{"formula": "La₄O₂₄Pb₄Ti₇", "sg": "P3, #143", "case": "(101̄2) facet", "xc": "DFT-r2SCAN", "surface formation energy [J/m^2]": 1.02}